Calculated properties

| Crystal | System | Functional | Remark | NQCC C_Q for Ga-71 [MHz] | Electric-field-gradient (EFG) asymmetry η |
|---|---|---|---|---|---|
| a-InGaZnO₄ | Ga atom (bonded to 4 O; 3.30 Å from the defect) at an O vacancy (charge +2; the missing O was bonded to 2 In and 1 Ga; nearest metals Ga at 2.1 Å, In at 2.5 Å, In at 2.5 Å, Ga at 2.6 Å and Ga at 3.3 Å) | r2SCAN meta-GGA | such values missed their lab check; a learned potential made the glass | -20.5 | 0.35 |